compound & symmetry & system & lab value & theory & remark & result \\
\hline
U$_{2}$Fe$_{3}$Co & R-3m & - & - & r²SCAN & - & density 13.14 g/cm³; energy relative to competing phases 113 meV per atom; crystal binding energy relative to isolated atoms 4.92 eV atom⁻¹; Fermi-level density of states 1.28 per eV per atom \\
KGa3SnP4 & P3m1 & (11-20) surface & - & r²SCAN+rVV10 & - & work function 4.24 eV \\
In$_{4}$SeS$_{3}$ & Cc & - & - & HSE06 & - & computed direct band gap 2.37 eV \\
CsHgSbTe$_{3}$ & Cc & temperature: 300 & - & Boltzmann equation in PET-MAD, on a structure that the potential relaxed and DFT didn't & - & fractional contribution of the wave-like channel to κ$_{ph}$ at T = 300 K from the BTE using a machine-learning potential (MLP) 26.00 %; Γ$_{4ph}$/Γ$_{total}$ of heat-carrying modes (300 K, BTE, ML potential) 12.0 %; Λ at κ$_{cum}$/κ$_{L}$ = 0.5 (MLP-based phonon BTE, 300 K) 10.1 nm; lattice contribution to the a-axis thermal conductivity at 300 K (MLFF + BTE) 0.41 W/(m K); BTE-calculated LTC along the b axis at 300 K using a machine-learning force field (MLFF) 0.23 W/(m K); lattice thermal conductivity along the c axis at 300 K (BTE, MLIP) 0.41 W/(m K) \\
NiNb$_{2}$O$_{6}$ & P2$_{1}$/c & - & - & r²SCAN+U & - & minimum optical phonon frequency at q = 0 77 cm-1 \\
CsAu$_{3}$In$_{6}$ & P-3m1 & - & - & r²SCAN & - & net magnetization 0.00 μB per atom \\
Ag$_{2}$In$_{2}$Te$_{3}$Se & C2 & temperature: 300 & - & HSE06 & - & κ$_{ph}$ at 300 K along the most thermally conductive direction, from the BTE at the HSE06 level 1.69 W/(m K); directionally averaged lattice thermal conductivity κ$_{L}$ of the isotopically pure crystal at 300 K from the HSE06 phonon BTE 1.63 W/(m K); proportion of heat-carrying phonon scattering due to 4-phonon interactions at 300 K (Peierls-Boltzmann equation, HSE06 hybrid functional) 23.4 %; phonon mean free path at which the normalized cumulative κ$_{L}$ reaches 0.5 (BTE with HSE06, T = 300 K) 109.7 nm; a-axis lattice thermal conductivity at 300 K (BTE, HSE06) 1.68 W/(m K); lattice thermal conductivity κ$_{b}$ at 300 K from HSE06 BTE calculations 1.60 W/(m K) \\
PtGeTe & P2$_{1}$3 & - & - & Boltzmann transport with scattering in proportion to the density of states (r²SCAN's bands fitted to HSE06's, with spin-orbit coupling) & - & S (undoped, T = 600 K, τ⁻¹ ∝ DOS) 357 μV K⁻¹; S (n-type, 10²¹ cm⁻³, 600 K, 1/τ ∝ DOS) -74 μV K⁻¹; p-type Seebeck coefficient S (p = 10²¹ cm⁻³, T = 600 K, τ⁻¹ ∝ DOS) 19 μV K⁻¹ \\
Cu$_{3}$PdO$_{3}$ & C2/c & - & - & r²SCAN+U & - & volume 12.5 A^3/atom \\
WOCl$_{2}$ & C2/m & - & - & HSE06+D3 & - & computed VBM–CBM gap 0.00 eV \\
Ni$_{2}$VO$_{4}$F & C2/c & - & - & r²SCAN+U & - & computed direct band gap 3.02 eV \\
CaCu$_{2}$Ga$_{8}$ & I4/mmm & (102) face & - & r²SCAN & - & work function 4.02 eV \\
LuTiO3 & Pnma & - & - & Boltzmann equation in r²SCAN+U & without scattering by spins & ratio of κ$_{ph}$ along the most conductive direction to that along the least conductive (300 K, Boltzmann equation, r²SCAN+U) 1.24; lowest directional κ$_{L}$ at 300 K (r2SCAN+U, phonon BTE) 4.09 W/(m K); r2SCAN+U direction-averaged lattice thermal conductivity κ$_{L}$ at 300 K 4.49 W/(m K) \\
Tl$_{2}$Pt$_{3}$Sb$_{2}$O$_{12}$ & C2/m & - & - & r²SCAN+rVV10 & - & compression modulus 50 GPa \\
BeSiS$_{3}$ & P4$_{2}$/mnm & (201) face & - & r²SCAN+rVV10 & - & surface energy per unit area 0.45 J/m^2 \\
orthorhombic SiAs$_{2}$ & - & - & - & AMSET without the carriers' screening of phonons (r²SCAN's bands fitted to HSE06's, with spin-orbit coupling) & - & n-type Seebeck coefficient S (10¹⁹ cm⁻³, 600 K, AMSET) -377 μV K⁻¹; electron POP scattering rate at 600 K (undoped crystal) 13.7 per ps \\
Cu$_{2}$GaBS$_{4}$ & I-4 & - & - & Boltzmann equation in r²SCAN & - & wave-like tunneling fraction of the lattice thermal conductivity at 300 K from the Boltzmann transport equation with r2SCAN 1.73 %; κ$_{L}$ anisotropy (max/min) at 300 K from the r²SCAN phonon BTE 1.06; minimum over directions of the lattice thermal conductivity κ$_{l}$ at 300 K from r2SCAN Boltzmann transport 6.73 W/(m K); mean fractional phonon linewidth ⟨Γ/ω⟩ at T = 300 K from r²SCAN 1.9 %; isotropic average of the lattice thermal conductivity at 300 K at the r2SCAN level 6.87 W/(m K) \\
LaB$_{3}$O$_{6}$ & P6$_{3}$ & (10-10) face & - & r²SCAN & - & surface energy per unit area 0.38 J/m^2 \\
WMoC$_{2}$ & P-6m2 & (20-23) face & - & r²SCAN & - & surface energy per unit area 3.75 J/m^2 \\
CsKLiBiO$_{3}$ & P2$_{1}$/m & - & - & r²SCAN & - & modulus of elasticity in shear 10 GPa; Young modulus 28 GPa \\
Bi3PTe2Br2 & R3m & - & - & rev-vdW-DF2 & - & density 6.92 g/cm³ \\
Fe4Ru4AlSi7 & P-43m & - & - & r²SCAN & - & volume 11.4 A^3/atom \\
AlSi7C7N & R3m & (11-20) surface & - & r²SCAN & - & surface energy per unit area 2.90 J/m^2 \\
Sc2Se3 & Fddd & temperature: 900, bands: hse06, carriers: electrons, doping: 19 & - & strained cells' stresses (r²SCAN) & - & longitudinal elastic stiffness given to AMSET 99 GPa \\
Cu$_{2}$S & P4$_{3}$2$_{1}$2 & temperature: 300 & Cu2S (phase not stated): thermal conductivity = 0.00418 W/(cm K) (293.2 K) & Boltzmann equation in PET-MAD, on a structure that the potential relaxed and DFT didn't & - & Tr(κ$_{L}$)/3 at 300 K (BTE, ML interatomic potential) 1.11 W/(m K); lattice thermal conductivity along the most conductive direction at 300 K from the Boltzmann transport equation with a machine-learned potential 1.21 W/(m K); Boltzmann-transport lattice thermal conductivity κ$_{l}$ along the poorest-conducting direction at 300 K from a machine-learned force field 0.89 W/(m K); ratio of κ$_{L}$ along the most conductive direction to that along the least conductive at 300 K (Boltzmann transport, ML interatomic potential) 1.36; average lattice thermal conductivity without isotope scattering at 300 K from the Boltzmann transport equation with a machine-learned interatomic potential 1.11 W/(m K); mean ratio of phonon linewidth to phonon frequency at 300 K from the Boltzmann equation with MLIP force constants 6.16 % \\
NiSnO3 & R3c & (11-23) surface & - & r²SCAN+U & may be polar & surface energy per unit area 1.71 J/m^2 \\
OsAs$_{2}$P$_{2}$ & P2$_{1}$/c & wavelength: 980, thickness: 1000, diameter: 20, bias: 1, gap: HSE06, bands: hse06 & - & a photodiode's simulation (drift-diffusion, with HSE06's gap and carriers and r²SCAN+rVV10's spectrum) & - & photodetector bandwidth 13.20 GHz; photodiode quantum efficiency (QE) at 980 nm 46 %; bandwidth-efficiency product 6.14 GHz; saturation photocurrent per unit area 1889.4 A/cm² \\
Cs$_{2}$RbKHf$_{2}$Mo$_{2}$N$_{8}$ & P2$_{1}$ & (101) face & - & r²SCAN & - & ionisation energy 3.05 eV \\
Ga$_{4}$Al$_{5}$ & R-3m & - & - & r²SCAN & - & volume 16.7 A^3/atom \\
NaPbMgInSe4 & P2/m & - & - & r²SCAN & - & density 5.83 g/cm³; crystal binding energy relative to isolated atoms 3.27 eV atom⁻¹; Fermi-level density of states 0.009 per eV per atom \\
Cu3InO6 & Cmmm & - & - & Boltzmann equation in the hybrid HSE06 & - & relative coherence contribution to the lattice thermal conductivity at 300 K (BTE, HSE06) 3.11 %; mean phonon Γ/ω (HSE06, 300 K) 2.0 % \\
Bi3Rh3O11 & Pn-3 & - & - & r²SCAN & - & density 9.12 g/cm³; energy relative to competing phases -14 meV per atom; crystal binding energy relative to isolated atoms 4.29 eV atom⁻¹; Fermi-level density of states 0.18 per eV per atom \\